Calculated properties

1. amorphous indium-zinc oxide (1:1 In:Zn), Zn atom (bonded to 4 O; 3.41 Å from the defect) at interstitial H (charge -1; as H on metal; nearest metals Zn at 1.6 Å, In at 2.0 Å, In at 2.7 Å, Zn at 2.7 Å and Zn at 2.8 Å): DFT (r2SCAN) (remark: not checked against measurements; a learned potential made the glass; usually not the lowest form at this charge; includes a lasting rearrangement of the glass; without the cell's charged background, about 0.2 eV higher per unit of positive charge; with the core hole its sign may differ) ΔE_B(Zn 1s, initial state) with respect to the pristine-film Zn average -0.11 eV, initial-state ΔBE(Zn 1s) vs. the same atom without the defect 0.04 eV
2. amorphous gallium-zinc oxide (1:1 Ga:Zn), Zn atom (bonded to 4 O; 2.99 Å from the defect) at an O vacancy (charge 0; the missing O was bonded to 2 Ga and 1 Zn; nearest metals Zn at 1.5 Å, Ga at 1.6 Å, Ga at 2.5 Å, Zn at 3.0 Å and Ga at 3.3 Å): DFT (r2SCAN) (remark: not checked against measurements; a learned potential made the glass; with the core hole its sign may differ) ΔE_B(Zn 1s, initial state) with respect to the pristine-film Zn average 0.27 eV, initial-state ΔBE(Zn 1s) vs. the same atom without the defect 0.27 eV
3. a-In–Ga–Zn–O with cation ratio In:Ga:Zn = 2:1:3, Zn atom (bonded to 4 O; 2.91 Å from the defect) at an O vacancy holding one H (charge +1; as H on metal; the missing O was bonded to 2 In and 2 Zn; nearest metals Zn at 2.0 Å, In at 2.3 Å, In at 2.3 Å, Zn at 3.0 Å and Zn at 3.1 Å): DFT (r2SCAN) (remark: not checked against measurements; a learned potential made the glass; without the cell's charged background, about 0.2 eV higher per unit of positive charge; with the core hole its sign may differ) ΔE_B(Zn 1s, initial state) with respect to the pristine-film Zn average 0.32 eV, initial-state ΔBE(Zn 1s) vs. the same atom without the defect 0.10 eV
4. amorphous gallium-zinc oxide (2:1 Ga:Zn), Zn atom (bonded to 3 O and 1 H; to 4 O without the defect; 1.92 Å from the defect) at an O vacancy holding one H (charge +1; as H on metal; the missing O was bonded to 2 Ga and 1 Zn; nearest metals Ga at 1.9 Å, Zn at 2.0 Å, Ga at 2.5 Å, Ga at 2.5 Å and Zn at 3.5 Å): DFT (r2SCAN) (remark: not checked against measurements; a learned potential made the glass; includes a lasting rearrangement of the glass; without the cell's charged background, about 0.2 eV higher per unit of positive charge; with the core hole its sign may differ) ΔE_B(Zn 1s, initial state) with respect to the pristine-film Zn average 0.20 eV, initial-state ΔBE(Zn 1s) vs. the same atom without the defect 0.79 eV
5. amorphous InGaZnO4, Zn atom (bonded to 4 O; 3.57 Å from the defect) at an O vacancy with one H 2.6 Å away (charge -1; as H on metal; the missing O was bonded to 1 In, 1 Ga and 1 Zn; the metals nearest to the vacant site are In at 1.5 Å, Ga at 1.6 Å, Ga at 2.6 Å, Ga at 3.5 Å and Ga at 3.6 Å): DFT (r2SCAN) (remark: not checked against measurements; a learned potential made the glass; the structure isn't a minimum in HSE06; metals trap two of the electrons, and in HSE06 such forms are almost never as stable as charge +1; without the cell's charged background, about 0.2 eV higher per unit of positive charge; with the core hole its sign may differ) ΔE_B(Zn 1s, initial state) with respect to the pristine-film Zn average -0.12 eV, initial-state ΔBE(Zn 1s) vs. the same atom without the defect -0.12 eV
6. a-In–Ga–Zn–O with cation ratio In:Ga:Zn = 5:1:3, Zn atom (bonded to 4 O; 3.80 Å from the defect) at interstitial H (charge +1; as a hydroxyl; nearest metals Zn at 2.4 Å, Ga at 2.4 Å, In at 2.4 Å, In at 2.5 Å and Zn at 2.6 Å): DFT (r2SCAN) (remark: not checked against measurements; a learned potential made the glass; without the cell's charged background, about 0.2 eV higher per unit of positive charge; with the core hole its sign may differ) ΔE_B(Zn 1s, initial state) with respect to the pristine-film Zn average 0.40 eV, initial-state ΔBE(Zn 1s) vs. the same atom without the defect 0.06 eV
7. amorphous In-Ga-Zn oxide (In:Ga:Zn = 1:3:6), Zn atom (bonded to 4 O; 3.98 Å from the defect) at an O vacancy holding one H (charge -1; as H on metal; the missing O was bonded to 1 Ga and 3 Zn; nearest metals Zn at 1.9 Å, Zn at 2.0 Å, Ga at 2.1 Å, Zn at 2.7 Å and Ga at 2.8 Å): DFT (r2SCAN) (remark: not checked against measurements; a learned potential made the glass; metals trap two of the electrons, and in HSE06 such forms are almost never as stable as charge +1; without the cell's charged background, about 0.2 eV higher per unit of positive charge; with the core hole its sign may differ) ΔE_B(Zn 1s, initial state) with respect to the pristine-film Zn average -0.46 eV, initial-state ΔBE(Zn 1s) vs. the same atom without the defect -0.16 eV
8. amorphous indium-zinc oxide (1:5 In:Zn), Zn atom (bonded to 4 O; 3.76 Å from the defect) at an O vacancy holding one H (charge -1; as H on metal; the missing O was bonded to 1 In and 3 Zn; nearest metals Zn at 1.8 Å, Zn at 2.0 Å, Zn at 2.2 Å, In at 2.7 Å and Zn at 3.0 Å): DFT (r2SCAN) (remark: not checked against measurements; a learned potential made the glass; it may ionize in a larger cell; metals trap two of the electrons, and in HSE06 such forms are almost never as stable as charge +1; includes a lasting rearrangement of the glass; without the cell's charged background, about 0.2 eV higher per unit of positive charge; with the core hole its sign may differ) ΔE_B(Zn 1s, initial state) with respect to the pristine-film Zn average 0.36 eV, initial-state ΔBE(Zn 1s) vs. the same atom without the defect 0.25 eV